First-principles data

KCaSb (F-43m) / r²SCAN+rVV10 / density ρ: 2.89 g cm⁻³ / cohesion energy: 2.81 eV/atom
Mg2SiO4 (Fd-3m) / DFT (r2SCAN) / density ρ: 3.58 g cm⁻³ / ΔE vs. competing phases: 53 meV/atom / cohesion energy: 5.80 eV/atom [expt.: density = 3.56 g/cm³ (ringwoodite, calculated (X-ray) density, Mg end-member)]